cubic Sc₂O₃, hydrogen substitutional on oxygen, 1 out of 24 | r2SCAN+D3(BJ)-ATM | ΔE_sub: 6.26 eV
VFrN₂ (Fd-3m), niobium substitutional on vanadium, 1 out of 8 | r²SCAN | ΔE_sub: -0.26 eV
Al₅W (P6₃22), tantalum substitutional on tungsten, 1 out of 6 | HSE | ΔE_sub: -0.40 eV
Hf5TiC3N3 (P3m1), Si substituting for C (site 1 of 3), 1 in 9 | HSE | ΔE_sub: 2.99 eV
Y₅Si₃ (P6₃/mcm), manganese substitutional on silicon, 1 out of 12 | HSE (remark: doubtful: it includes the strain energy of another functional's geometry) | ΔE_sub: 2.97 eV
Ga₂S₂Te (I4₁md), lithium substitutional on gallium, 1 out of 12 | PET-OMat-S (machine-learned potential) | ΔE_sub: 0.23 eV
SnZn₈Au₆ (R-3), gallium substitutional on zinc (6-fold site), 1 out of 16 | DFT-LDA (remark: doubtful: it includes the strain energy of another functional's geometry) | ΔE_sub: -0.02 eV
TaWMo3N5 (P3m1), Mn substituting for W, 1 in 4 | GGA-PBEsol | ΔE_sub: -0.50 eV